Computed values

crystal & case & functional & remark & core-level Zn 2p binding-energy shift (relative to its element's mean in the defect-free film) [eV] \\
\hline
a-InZnO (In:Zn = 1:3) & Zn atom (neighbours O at 1.97, 2.02 and 2.07 Å; H at 1.66 Å; nearest metal Zn at 2.60 Å; 1.66 Å from the defect) at interstitial H (charge -1; as H on metal; nearest metals Zn at 1.7 Å, Zn at 1.7 Å, Zn at 2.9 Å, In at 2.9 Å and Zn at 3.1 Å) & r2SCAN ΔSCF & not checked against measurements; a learned potential made the glass; usually not the lowest form at this charge; without the cell's charged background, about 0.2 eV higher per unit of positive charge & 0.28 \\